DFT results

| Compound | Symmetry | Case | Functional | Remark | Result |
|---|---|---|---|---|---|
| CaF2 | Fm-3m | slip by [100] on (001), between atomic planes 1.36 Å apart | PBEsol on r2SCAN geometries | not checked against measurements | γus (normal relaxation only) 877 mJ/m² |
| AuCu₃ | Pm3̄m, #221 | 1/2[11̄0](111) slip, between atomic planes 2.22 Å apart, under 3% tensile strain along the plane's normal, counting the work against that constant stress | r2SCAN | not checked against measurements | unstable stacking-fault energy, also relaxed sideways 230 mJ/m²; fractional slip displacement at the energy maximum, with lateral as well as normal relaxation 0.72 |
| Cd | P6₃/mmc, #194 | 1/3[11̄00](0001) slip | RPBE on r2SCAN geometries | not checked against measurements | γus (normal relaxation only) 25.3 mJ/m²; generalised stacking fault energy at complete slip, with relaxation restricted to the normal direction 22.2 mJ/m² |
| Ru | Fm3̄m, #225 | 1/2[11̄0](111) slip | PBEsol on r2SCAN geometries | not checked against measurements; the true top may lie between two points | unstable stacking-fault energy, also relaxed sideways 585 mJ/m² |
| Mo | Im3̄m, #229 | 1/2[11̄1](110) slip, under 2% compressive biaxial strain in the plane | r2SCAN | not checked against measurements | γus (normal relaxation only) 1481 mJ/m²; position of the unstable stacking fault as a fraction of the slip vector (normal relaxation only) 0.5; τ_max (relaxed only along the normal) 18.29 GPa |
| CdTe | F-43m | slip by 1/2[1-10] on (111), in the glide set | PBEsol on r2SCAN geometries | not checked against measurements | γus (normal relaxation only) 1658 mJ/m² |
| AlRu | Pm3̄m, #221 | glide by [001] on the (100) slip plane | PBEsol on r2SCAN geometries | not checked against measurements | γus (normal relaxation only) 2024 mJ/m² |
| InP | F4̄3m, #216 | 1/2[11̄0](110) slip | HSE06 on r2SCAN geometries | not checked against measurements | unstable stacking-fault energy, also relaxed sideways 1236 mJ/m² |